Computed values

Formula	Space group	System	Functional	Remark	Surface energy [J/m2]	expt.
pyrite-type palladium diselenide (001)	-	12.4 Å thick film	PET-OMat-S (machine-learned potential)	-	0.21	-
LiSiNO	Pca21	(100) surface, 13.0 Å film	rev-vdW-DF2	doubtful: it includes the strain energy of another functional's geometry	1.80	-
InGaTe2 (11-20)	R-3m	8.6 Å thick film	GGA-PBE	-	0.21	-
cadmium metasilicate (100)	C2/m	13.5 Å thick film	DFT-LDA	doubtful: it includes the strain energy of another functional's geometry	0.44	-
K2NiF4-type Ba2RuO4 (001)	I4/mmm	6.7 Å thick film	DFT-LDA	doubtful: it includes the strain energy of another functional's geometry	0.58	-
CaHCl	P63/mmc	(11-20) surface, 5.8 Å film	PW91	doubtful: it includes the strain energy of another functional's geometry	0.62	-
Pb3S2Se (110)	I4/mmm	11.9 Å thick film	PET-OMat-S (machine-learned potential)	-	0.12	-
B11 TiCu (001)	-	5.8 Å thick film	rev-vdW-DF2	doubtful: it includes the strain energy of another functional's geometry	2.95	-
MgZnO2 (11-20)	R3m	4.8 Å thick film	r2SCAN meta-GGA	doubtful: it includes the strain energy of another functional's geometry	1.42	-
Ga5Sb4Bi	R3m	(11-20) surface, 6.6 Å film	GGA-PBE	-	0.42	-
monoclinic ZrO2	P21/c	(001) surface, 10.6 Å film	rSCAN	doubtful: it includes the strain energy of another functional's geometry	1.58	ZrO2 (monoclinic, P21/c): mean surface energy = 1.9 J/m² (surface enthalpy, derived from calorimetric data)
NaAuTe (11-20)	P6_3/mmc	7.1 Å thick film	MS2	doubtful: it includes the strain energy of another functional's geometry	0.27	-
CsLiS (11-20)	P6_3/mmc	6.4 Å thick film	GGA-PBEsol	-	0.37	-
AgTlSe2 (11-20)	R3m	8.7 Å thick film	PBEsol+D3(BJ)	doubtful: it includes the strain energy of another functional's geometry	0.52	-
CoNiGeSi (100)	P2_1	9.1 Å thick film	SevenNet-l3i5 (machine-learned potential)	-	0.71	-
scheelite-type hafnium germanate (001)	-	10.6 Å thick film	GGA-PBEsol	doubtful: it includes the strain energy of another functional's geometry	1.17	-